First-principles data

Within HSE, CdPb$_{4}$S$_{4}$Se (space group No. 160) (+2.25% strain applied along the [11$\bar{2}$0] axis) is found to have a calculated smallest direct gap of 1.023 eV.

Within SevenNet-l3i5 (machine-learned potential), MoSi$_{4}$W (space group No. 129) ((001) biaxial strain, ε = +1%) is found to have an energy relative to the unstrained cell of 3.852 meV/atom and a mean in-plane stress, positive in tension of 4.448 GPa.

Within TPSSh, Cd$_{2}$Hg$_{2}$STe$_{3}$ (space group No. 156) is found to have a calculated smallest direct gap of 0.220 eV.

Within r²SCAN+rVV10, FeMnSe$_{2}$ (space group No. 115) is found to have a density of states within about 0.2 eV of the Fermi level of 0.471 states/eV per atom, a mean Fermi velocity of 3.674 10⁵ m/s, a spin polarisation near the Fermi level of 1.49 % and a largest spin moment on one atom of 2.776 μB.

Sc2TiInO6 (space group R3) (on the lattice of Sc2TiBiO6) was studied in r²SCAN, where its mean distance to the nearest neighbour equals 2.067 Å and its mean distance from the In site to its 3 nearest neighbours equals 2.207 Å.

Within DFT-LDA, L12 Pd$_{3}$Ti (space group No. 221) ((111) biaxial strain, ε = -2.4%) is found to have a lowest optical phonon at the zone centre (negative if imaginary) of 144.8 cm⁻¹.

pentafluorophenylsilver (space group No. 63) was studied in rev-vdW-DF2, where its hole mass (harmonic mean over directions) equals 0.972 m_e.

Within SevenNet-0+D3(BJ) (machine-learned potential), Li$_{2}$S$_{2}$Sr (space group No. 141) is found to have a shear modulus (Hill average) of 18.03 GPa, a Young's modulus (Hill average) of 47.43 GPa, an elastic constant C11 of 82.46 GPa, an elastic constant C12 of 13.52 GPa, an elastic constant C13 of 23.51 GPa and an elastic constant C33 of 104.5 GPa.